First-principles data

According to PET-OMAD-S (machine-learned potential), CsAgTe (space group P-6m2) has a cell volume per atom of 36.2 A^3/atom.